Formula; Symmetry; Method; Computed minimum vertical band gap [eV]
AuSnAs; C2, monoclinic; HSE06 hybrid DFT; 0.848